DFT results

According to rev-vdW-DF2, a 3-layer stack of α-In2Se3-type In2S3 (fourfold side down) in AbBcA BcCaB CaAbC stacking (stacking written from the bottom layer up, anion sites capitalized) (remark: not checked against measurements; rough, as the gap is nearly or fully closed; this method probably binds layers somewhat too strongly) has an interlayer adhesion energy per interface of 17.62 meV/Å^2. At the LDA level, a 6-layer stack of BN in Ab Ca Ab Ca Ab Bc stacking (stacking written from the bottom layer up, anion sites capitalized) (remark: not checked against measurements; the LDA lacks long-range dispersion) shows an interlayer adhesion energy per interface of 10.30 meV/Å^2. According to rev-vdW-DF2, a bilayer of MoSiGeN4 (N-Si-N-Mo-N-Ge-N from the bottom) on MoSiGeN4 (N-Ge-N-Mo-N-Si-N from the bottom) sliding from AbBcBbA BcCaCcB to AbBcBbA CaAbAaC stacking (stacking written from the bottom layer up, anion sites capitalized) (remark: not checked against measurements; this method probably binds layers somewhat too strongly) has a binding energy per area between adjacent layers of 22.96 meV/Å^2, a sliding energy barrier of 13.14 meV per unit cell and an E_barrier/A for interlayer sliding of 1.737 meV/Å^2. According to LDA, a parallel bilayer of CaI2 along the sliding pathway from AbC/AbC to AbC/BcA stacking (stacking written from the bottom layer up, anion sites capitalized) (remark: not checked against measurements; the LDA lacks long-range dispersion) has an interlayer binding energy, AbC AbC stacking of 7.13 meV/Å^2. At the rev-vdW-DF2 level, a 6-layer stack of MoS2 in AbA BcB CaC AbA CaC BcB stacking (sites lettered from the bottom, anions in capitals) (remark: not checked against measurements; this method probably binds layers somewhat too strongly) shows an interlayer adhesion energy per interface of 22.67 meV/Å^2. At the rev-vdW-DF2 level, a 4-layer stack of H-MoTe2 in AbA CaC BcB CbC stacking (stacking written from the bottom layer up, anion sites capitalized) (remark: not checked against measurements; sensitive to the choice of valence shells) shows an interlayer adhesion energy per interface of 23.21 meV/Å^2. According to optB86b-vdW, a stack of MoSe2, MoSe2 and WSe2 (bottom to top) in AbA BaB CbC stacking (registry given bottom first, anions in caps, strained to a shared lattice constant a) (remark: not checked against measurements; sensitive to the choice of valence shells) has an interlayer adhesion energy per interface of 25.14 meV/Å^2. According to rev-vdW-DF2, 6-layer WS2 in the AbA/BcB/AbA/BcB/CaC/BcB stacking order (stacking written from the bottom layer up, anion sites capitalized) (remark: not checked against measurements; this method probably binds layers somewhat too strongly) has an interlayer adhesion energy per interface of 22.58 meV/Å^2. According to rev-vdW-DF2, monolayer GaSe-type AlSe on a polar monolayer of CuInP2Se6 (√3×√3 on 1×1 cells, rotated by 30°, the polar layer strained to fit, the polar layer's dipole away from GaSe-type AlSe, which lies on its side without the Cu) (remark: not checked against measurements; sensitive to the choice of valence shells) has a binding energy per area between adjacent layers of 16.71 meV/Å^2 and an interlayer spacing d (between the facing atomic planes) of 3.240 Å. At the r2SCAN+rVV10 level, a bilayer of GaSe-type Ga2SSe (S-Ga-Ga-Se from the bottom) on HfS2 sliding from AbC AbbA to AbC BccB stacking (registry given bottom first, anions in caps, strained to a shared lattice constant a) (remark: not checked against measurements) shows an interlayer binding energy (in AbC AbbA stacking) of 16.14 meV/Å², a sliding energy barrier per cell from AbC AbbA stacking of 18.91 meV per unit cell, an area-normalized sliding barrier for sliding away from AbC AbbA stacking of 1.642 meV/Å^2 and an activation energy for interlayer sliding from AbC BccB stacking of 8.78 meV per unit cell.